DFT results

InGa4As2Sb3 [R3m], (11-20) surface, 6.4 Å film | GGA-PBEsol | electron affinity (EA) 4.67 eV
(100) HfO2 surface [C2/m], 7.7 Å slab | OFR2 | electron affinity (EA) 2.80 eV; vs expt.: HfO2 (phase not stated): electron affinity 2.7 eV
I4LiSc [C2/m], two-dimensional (2D) nanosheet, 1L | HSE06+D3 | electron affinity (EA) 4.12 eV
BiGeTe3 [P-31m], two-dimensional (2D) nanosheet, 3-layer | LDA | electron affinity (EA) 4.73 eV
ZrPbO4 [I41md], (110) surface, 12.3 Å film | r²SCAN | electron affinity (EA) 6.37 eV
FIRb, (101) thin film, ~8 Å thick, indexed on the ordered crystal's axes, outermost Rb replaced by Na | r²SCAN | electron affinity (EA) 3.48 eV
(101) AlPo2Tl surface [I4/mcm], 5.4 Å slab | mTASK | electron affinity (EA) 2.42 eV
LiAuC2 [P-6m2], (11-20) surface, 9.4 Å film | GGA-PBEsol | electron affinity (EA) 4.84 eV
(11-20) HgSTe4Zn4 surface [R3m], 8.5 Å slab | LDA | electron affinity (EA) 3.93 eV
Bi2I2STe, two-dimensional (2D) nanosheet | GGA-PBEsol (remark: doubtful) | electron affinity (EA) 4.65 eV
Ca2HgBr6 [C2/m], sheet, 3 layers | r²SCAN+D3(BJ) | electron affinity (EA) 4.93 eV
(001) Ba5Sb4 surface [Cmce], 9.0 Å slab | r²SCAN | electron affinity (EA) 1.47 eV
(100) CaF3Rb surface [P4/mbm], 12.5 Å slab | LDA | electron affinity (EA) 1.20 eV
Mo5S7SeTe2, two-dimensional (2D) nanosheet | rMS-RPBEl (remark: doubtful) | electron affinity (EA) 3.99 eV
BaAl2Te4 [P4/nbm], (101) surface, 13.1 Å film | N12 | electron affinity (EA) 3.20 eV
(001) AlBiO3 surface [Pcca], 14.7 Å slab | r²SCAN | electron affinity (EA) 3.64 eV
(010) Al2In3NP4 surface [Cm], 5.9 Å slab | r²SCAN+rVV10 | electron affinity (EA) 4.45 eV
(11-20) AuCoS2 surface [P63/mmc], 8.3 Å slab | r²SCAN+rVV10 | electron affinity (EA) 5.54 eV
(001) BaCaPb surface [P4/nmm], 8.4 Å slab | HSE06 | electron affinity (EA) 1.70 eV
(100) BeNaP surface [P4/nmm], 13.1 Å slab | PBEsol+D3(BJ) | electron affinity (EA) 2.36 eV
(001) BaO4Te surface [P21/c], 20.3 Å slab | r²SCAN | electron affinity (EA) 2.48 eV
(100) AgAsLi2S4 surface [I-42m], 5.5 Å slab | sX-LDA | electron affinity (EA) 3.76 eV
(10-10) Pb3S2Se4Sn3 surface [P-3m1], 10.9 Å slab | optB86b-vdW | electron affinity (EA) 4.27 eV
(010) Hg4MgTe5 surface [R3m], 6.9 Å slab | GGA-PBEsol (remark: doubtful: the cell's symmetry or starting geometry may have kept it from a lower structure) | electron affinity (EA) 4.03 eV
Y2Se3 [Fddd], (001) surface, 18.1 Å film | GGA-PBEsol | electron affinity (EA) 3.84 eV
HfS6SnZr [R3], two-dimensional (2D) nanosheet, 3-layer | HSE06+D3 | electron affinity (EA) 5.69 eV
(001) pyroxene CaGe2O6Zn surface, 5.2 Å slab | r²SCAN | electron affinity (EA) 3.78 eV
(100) O6ScTaZr surface [P42nm], 7.2 Å slab | r²SCAN | electron affinity (EA) 4.04 eV
(010) Cs4O4Pt surface [C2/m], 9.9 Å slab | HSE06 | electron affinity (EA) 3.77 eV
(010) Nb2O8TaV surface [Imm2], 6.8 Å slab | HSE06 (remark: not the ground state; doubtful) | electron affinity (EA) 3.69 eV
Ge2STe, two-dimensional (2D) nanosheet | rMS-RPBEl (remark: doubtful) | electron affinity (EA) 3.32 eV
MgCu2GeSe4 [I-42m], (100) surface, 11.4 Å film | PBEsol+D3 | electron affinity (EA) 4.85 eV